Simulation summary

| crystal | space group | theory | magnetic moment per atom [μ_B/atom] |
|---|---|---|---|
| aluminum telluride Al3Te5 | P21/c | r²SCAN | 0.00 |